compound; space group; method; remark; heat of formation [eV per atom]
InAl2NP2; P3m1; optB88-vdW; doubtful: it includes the strain energy of another functional's geometry; -0.55